At the r²SCAN level, trigonal BaMgBe2B2O6F2 (P-3c1, trigonal) shows a m_e* of 0.55 m_0.
According to r²SCAN, KBiW2O8 (C2/c) has a m_e* of 1.60 m_0.
At the r²SCAN level, tetragonal Ca8P5Cl (I-4, tetragonal) shows a m_e* of 1.20 m_0.
According to r2SCAN+U, triclinic ZnCoO5P (P-1, triclinic) has a m_e* of 11.00 m_0.
At the r²SCAN level, monoclinic sodium magnesium uranium sulfide Na2MgUS4 (P2/m, monoclinic) shows a m_e* of 3.00 m_0.
At the r²SCAN level, orthorhombic sodium gold uranium sulfide NaAuUS3 (Cmcm, orthorhombic) shows a m_e* of 3.20 m_0.
According to r2SCAN+rVV10, orthorhombic TlOCl (Pmmn, orthorhombic) has a m_e* of 0.28 m_0.
At the r²SCAN level, monoclinic lithium gallium sulfide Li5GaS4 (P21/m, monoclinic) shows a m_e* of 0.54 m_0.
According to r2SCAN+rVV10, Ag8Se6S (Pm-3) has a m_e* of 0.20 m_0.
According to r²SCAN, triclinic sodium manganese neptunium nitride Na4MnNp3N8 (P-1, triclinic) has a m_e* of 0.97 m_0.
At the r²SCAN level, monoclinic barium erbium gallium oxide Ba6Er2Ga4O15 (P2/c, monoclinic) shows a m_e* of 0.49 m_0.
According to r2SCAN+rVV10, hexagonal barium arsenide BaAs (P-62m, hexagonal) has a m_e* of 0.30 m_0.
According to r2SCAN+rVV10, tetragonal barium titanium antimonide Ba4TiSb4 (P42/nmc, tetragonal) has a m_e* of 1.00 m_0.
According to r²SCAN, AuOF (R-3) has a m_e* of 2.10 m_0.
According to r²SCAN, monoclinic lithium ruthenium oxide Li2RuO3 (C2/c, monoclinic) has a m_e* of 1.90 m_0.
According to r²SCAN, PbZrS3 (Pnma) has a m_e* of 0.91 m_0.